Compound; System; Method; Effective coordination number of N; Mean bond length of N [Å]
Be and Si co-doped wurtzite GaN (4.17% and 4.17% of cation sites, respectively); stress-free, one quasi-random Ga44Be2Si2N48 cell; r2SCAN+rVV10; 3.9; 1.923